According to scalar-relativistic r2SCAN, a pair of neutral Pd and Lu atoms in vacuum (lowest electronic state found) has an E(next) − E(lowest) for the electron configurations found at R = 0.9 Å of 0.11 eV, an E(next) − E(lowest) for the electron configurations found at R = 1 Å of 0.14 eV, an E(next) − E(lowest) for the electron configurations found at R = 1.1 Å of 0.38 eV, an E(next) − E(lowest) for the electron configurations found at R = 1.2 Å of 0.28 eV, an E(next) − E(lowest) for the electron configurations found at R = 1.3 Å of 0.07 eV and an E(next) − E(lowest) for the electron configurations found at R = 1.4 Å of 0.15 eV.

According to scalar-relativistic r2SCAN, a pair of neutral Ti and Te atoms in vacuum (lowest electronic state found) has an E(next) − E(lowest) for the electron configurations found at R = 0.3 Å of 0.12 eV, an E(next) − E(lowest) for the electron configurations found at R = 0.35 Å of 0.60 eV, an E(next) − E(lowest) for the electron configurations found at R = 0.4 Å of 0.31 eV, an E(next) − E(lowest) for the electron configurations found at R = 1 Å of 0.68 eV, an E(next) − E(lowest) for the electron configurations found at R = 1.1 Å of 0.04 eV and an E(next) − E(lowest) for the electron configurations found at R = 1.2 Å of 0.67 eV.

At the scalar-relativistic r2SCAN level, a pair of neutral Ru and Sn atoms in vacuum (lowest electronic state found) shows an E(next) − E(lowest) for the electron configurations found at R = 1.2 Å of 0.07 eV, an E(next) − E(lowest) for the electron configurations found at R = 1.3 Å of 0.46 eV, an E(next) − E(lowest) for the electron configurations found at R = 1.4 Å of 0.54 eV, an E(next) − E(lowest) for the electron configurations found at R = 1.5 Å of 0.33 eV, an E(next) − E(lowest) for the electron configurations found at R = 1.6 Å of 0.04 eV and an E(next) − E(lowest) for the electron configurations found at R = 1.8 Å of 0.22 eV.

According to scalar-relativistic r2SCAN, a pair of neutral O and Ne atoms in vacuum (lowest electronic state found) has an E(next) − E(lowest) for the electron configurations found at R = 1.4 Å of 0.83 eV, an E(next) − E(lowest) for the electron configurations found at R = 1.5 Å of 0.28 eV, an E(next) − E(lowest) for the electron configurations found at R = 1.8 Å of 0.93 eV, an E(next) − E(lowest) for the electron configurations found at R = 2 Å of 0.46 eV, an E(next) − E(lowest) for the electron configurations found at R = 2.2 Å of 0.23 eV and an E(next) − E(lowest) for the electron configurations found at R = 2.4 Å of 0.11 eV.

At the scalar-relativistic r2SCAN level, a pair of neutral Nb and Rh atoms in vacuum (lowest electronic state found) shows an E(next) − E(lowest) for the electron configurations found at R = 0.8 Å of 0.79 eV, an E(next) − E(lowest) for the electron configurations found at R = 0.9 Å of 0.64 eV, an E(next) − E(lowest) for the electron configurations found at R = 1 Å of 0.41 eV, an E(next) − E(lowest) for the electron configurations found at R = 1.2 Å of 0.05 eV, an E(next) − E(lowest) for the electron configurations found at R = 1.4 Å of 0.05 eV and an E(next) − E(lowest) for the electron configurations found at R = 1.5 Å of 0.13 eV.

According to scalar-relativistic r2SCAN, an isolated pair of neutral Co and Tc atoms (lowest electronic state found) has an E(next) − E(lowest) for the electron configurations found at R = 0.35 Å of 0.13 eV, an E(next) − E(lowest) for the electron configurations found at R = 0.4 Å of 0.25 eV, an E(next) − E(lowest) for the electron configurations found at R = 0.45 Å of 0.30 eV, an E(next) − E(lowest) for the electron configurations found at R = 0.5 Å of 0.24 eV, an E(next) − E(lowest) for the electron configurations found at R = 0.6 Å of 0.04 eV and an E(next) − E(lowest) for the electron configurations found at R = 0.7 Å of 0.84 eV.

According to scalar-relativistic r2SCAN, a pair of neutral He and Ru atoms in vacuum (lowest electronic state found) has an E(next) − E(lowest) for the electron configurations found at R = 0.9 Å of 0.15 eV, an E(next) − E(lowest) for the electron configurations found at R = 1 Å of 0.22 eV, an E(next) − E(lowest) for the electron configurations found at R = 1.1 Å of 0.28 eV, an E(next) − E(lowest) for the electron configurations found at R = 1.2 Å of 0.31 eV, an E(next) − E(lowest) for the electron configurations found at R = 1.3 Å of 0.33 eV and an E(next) − E(lowest) for the electron configurations found at R = 1.4 Å of 0.33 eV.

At the scalar-relativistic r2SCAN level, a pair of neutral Be and C atoms in vacuum (lowest electronic state found) shows an E(next) − E(lowest) for the electron configurations found at R = 1 Å of 0.15 eV, an E(next) − E(lowest) for the electron configurations found at R = 1.1 Å of 0.53 eV, an E(next) − E(lowest) for the electron configurations found at R = 1.2 Å of 0.04 eV, an E(next) − E(lowest) for the electron configurations found at R = 1.3 Å of 0.39 eV and an E(next) − E(lowest) for the electron configurations found at R = 1.4 Å of 0.61 eV.

At the scalar-relativistic r2SCAN level, a pair of neutral N and Pb atoms in vacuum (lowest electronic state found) shows an E(next) − E(lowest) for the electron configurations found at R = 0.9 Å of 0.20 eV, an E(next) − E(lowest) for the electron configurations found at R = 1 Å of 0.45 eV, an E(next) − E(lowest) for the electron configurations found at R = 1.8 Å of 0.48 eV and an E(next) − E(lowest) for the electron configurations found at R = 2 Å of 0.08 eV.

According to scalar-relativistic r2SCAN, a pair of neutral Y and Rh atoms in vacuum (lowest electronic state found) has an E(next) − E(lowest) for the electron configurations found at R = 1.4 Å of 0.69 eV, an E(next) − E(lowest) for the electron configurations found at R = 1.5 Å of 0.68 eV, an E(next) − E(lowest) for the electron configurations found at R = 1.6 Å of 0.73 eV and an E(next) − E(lowest) for the electron configurations found at R = 1.8 Å of 0.96 eV.

According to scalar-relativistic r2SCAN, an isolated pair of neutral Mn and Rh atoms (lowest electronic state found) has an E(next) − E(lowest) for the electron configurations found at R = 0.25 Å of 0.47 eV, an E(next) − E(lowest) for the electron configurations found at R = 0.35 Å of 0.64 eV, an E(next) − E(lowest) for the electron configurations found at R = 0.4 Å of 0.44 eV, an E(next) − E(lowest) for the electron configurations found at R = 0.45 Å of 0.08 eV, an E(next) − E(lowest) for the electron configurations found at R = 0.5 Å of 0.10 eV and an E(next) − E(lowest) for the electron configurations found at R = 0.6 Å of 0.01 eV.

At the scalar-relativistic r2SCAN level, an isolated pair of neutral Ti and Cd atoms (lowest electronic state found) (remark: the basis may hold a barely bound electron too tightly) shows an E(next) − E(lowest) for the electron configurations found at R = 0.25 Å of 0.48 eV.

At the scalar-relativistic r2SCAN level, a pair of neutral H and Ta atoms in vacuum (lowest electronic state found) shows an E(next) − E(lowest) for the electron configurations found at R = 0.07 Å of 0.86 eV, an E(next) − E(lowest) for the electron configurations found at R = 0.1 Å of 0.84 eV, an E(next) − E(lowest) for the electron configurations found at R = 0.125 Å of 0.78 eV, an E(next) − E(lowest) for the electron configurations found at R = 0.15 Å of 0.70 eV, an E(next) − E(lowest) for the electron configurations found at R = 0.2 Å of 0.56 eV and an E(next) − E(lowest) for the electron configurations found at R = 0.25 Å of 0.52 eV.

At the scalar-relativistic r2SCAN level, a pair of neutral H and O atoms in vacuum (lowest electronic state found) shows an E(next) − E(lowest) for the electron configurations found at R = 0.05 Å of 0.88 eV.

At the scalar-relativistic r2SCAN level, a pair of neutral Al and Ta atoms in vacuum (lowest electronic state found) shows an E(next) − E(lowest) for the electron configurations found at R = 0.4 Å of 0.53 eV, an E(next) − E(lowest) for the electron configurations found at R = 0.45 Å of 0.23 eV, an E(next) − E(lowest) for the electron configurations found at R = 0.5 Å of 0.26 eV, an E(next) − E(lowest) for the electron configurations found at R = 0.9 Å of 0.42 eV, an E(next) − E(lowest) for the electron configurations found at R = 1 Å of 0.21 eV and an E(next) − E(lowest) for the electron configurations found at R = 1.1 Å of 0.58 eV.

According to scalar-relativistic r2SCAN, a pair of neutral Tc and I atoms in vacuum (lowest electronic state found) has an E(next) − E(lowest) for the electron configurations found at R = 1.2 Å of 0.84 eV, an E(next) − E(lowest) for the electron configurations found at R = 1.3 Å of 0.17 eV, an E(next) − E(lowest) for the electron configurations found at R = 1.4 Å of 0.43 eV, an E(next) − E(lowest) for the electron configurations found at R = 1.5 Å of 0.03 eV, an E(next) − E(lowest) for the electron configurations found at R = 1.6 Å of 0.01 eV and an E(next) − E(lowest) for the electron configurations found at R = 1.8 Å of 0.42 eV.

According to scalar-relativistic r2SCAN, an isolated pair of neutral Be and Si atoms (lowest electronic state found) has an E(next) − E(lowest) for the electron configurations found at R = 1.8 Å of 0.78 eV and an E(next) − E(lowest) for the electron configurations found at R = 2 Å of 0.76 eV.

According to scalar-relativistic r2SCAN, a pair of neutral C and Ti atoms in vacuum (lowest electronic state found) has an E(next) − E(lowest) for the electron configurations found at R = 0.1 Å of 0.17 eV, an E(next) − E(lowest) for the electron configurations found at R = 0.125 Å of 0.32 eV, an E(next) − E(lowest) for the electron configurations found at R = 0.15 Å of 0.81 eV, an E(next) − E(lowest) for the electron configurations found at R = 0.4 Å of 0.99 eV, an E(next) − E(lowest) for the electron configurations found at R = 0.45 Å of 0.90 eV and an E(next) − E(lowest) for the electron configurations found at R = 0.5 Å of 0.81 eV.

According to scalar-relativistic r2SCAN, a pair of neutral Ne and Si atoms in vacuum (lowest electronic state found) has an E(next) − E(lowest) for the electron configurations found at R = 0.1 Å of 0.37 eV, an E(next) − E(lowest) for the electron configurations found at R = 2.2 Å of 0.83 eV, an E(next) − E(lowest) for the electron configurations found at R = 2.4 Å of 0.53 eV, an E(next) − E(lowest) for the electron configurations found at R = 2.6 Å of 0.33 eV and an E(next) − E(lowest) for the electron configurations found at R = 2.8 Å of 0.20 eV.

At the scalar-relativistic r2SCAN level, a pair of neutral Tc and Ru atoms in vacuum (lowest electronic state found) shows an E(next) − E(lowest) for the electron configurations found at R = 0.8 Å of 0.62 eV, an E(next) − E(lowest) for the electron configurations found at R = 0.9 Å of 0.40 eV, an E(next) − E(lowest) for the electron configurations found at R = 1 Å of 0.03 eV, an E(next) − E(lowest) for the electron configurations found at R = 1.1 Å of 0.14 eV, an E(next) − E(lowest) for the electron configurations found at R = 1.2 Å of 0.32 eV and an E(next) − E(lowest) for the electron configurations found at R = 1.3 Å of 0.11 eV.

At the scalar-relativistic r2SCAN level, a pair of neutral Mn and Zr atoms in vacuum (lowest electronic state found) shows an E(next) − E(lowest) for the electron configurations found at R = 1.6 Å of 0.25 eV, an E(next) − E(lowest) for the electron configurations found at R = 1.8 Å of 0.75 eV and an E(next) − E(lowest) for the electron configurations found at R = 2 Å of 0.77 eV.

At the scalar-relativistic r2SCAN level, a pair of neutral Li and Sr atoms in vacuum (lowest electronic state found) shows an E(next) − E(lowest) for the electron configurations found at R = 1.2 Å of 0.12 eV, an E(next) − E(lowest) for the electron configurations found at R = 1.3 Å of 0.14 eV, an E(next) − E(lowest) for the electron configurations found at R = 1.4 Å of 0.15 eV, an E(next) − E(lowest) for the electron configurations found at R = 1.5 Å of 0.14 eV, an E(next) − E(lowest) for the electron configurations found at R = 1.6 Å of 0.11 eV and an E(next) − E(lowest) for the electron configurations found at R = 1.8 Å of 0.01 eV.

According to scalar-relativistic r2SCAN, a pair of neutral O and Os atoms in vacuum (lowest electronic state found) has an E(next) − E(lowest) for the electron configurations found at R = 0.4 Å of 0.61 eV, an E(next) − E(lowest) for the electron configurations found at R = 0.45 Å of 0.33 eV, an E(next) − E(lowest) for the electron configurations found at R = 0.5 Å of 0.22 eV, an E(next) − E(lowest) for the electron configurations found at R = 0.6 Å of 0.93 eV, an E(next) − E(lowest) for the electron configurations found at R = 0.7 Å of 0.59 eV and an E(next) − E(lowest) for the electron configurations found at R = 1.4 Å of 0.72 eV.

At the scalar-relativistic r2SCAN level, an isolated pair of neutral Rb and Cd atoms (lowest electronic state found) shows an E(next) − E(lowest) for the electron configurations found at R = 0.9 Å of 0.91 eV, an E(next) − E(lowest) for the electron configurations found at R = 1.3 Å of 0.97 eV, an E(next) − E(lowest) for the electron configurations found at R = 1.4 Å of 0.86 eV, an E(next) − E(lowest) for the electron configurations found at R = 1.5 Å of 0.74 eV, an E(next) − E(lowest) for the electron configurations found at R = 1.6 Å of 0.63 eV and an E(next) − E(lowest) for the electron configurations found at R = 1.8 Å of 0.44 eV.